GeSr₄Te₂ (space group Pbam) by hybrid DFT (HSE06) → calculated least direct gap 1.06 eV, calculated band gap with spin-orbit coupling 1.06 eV
Ba₃SnTe₅ (space group I4/mcm) by r2SCAN+rVV10 → calculated least direct gap 0.24 eV